Calculated properties

ωB97X-D3(BJ) run on product complex of the gas-phase ligand exchange Ni(acac)2 + Al(CH3)3 → Ni(acac)(CH3) + Al(acac)(CH3)2, triplet; acac: acetylacetonate finished: Al-O distance (bond that the reaction forms) = 1.85 Å, Al-O Mayer bond order (bond that the reaction forms) = 0.61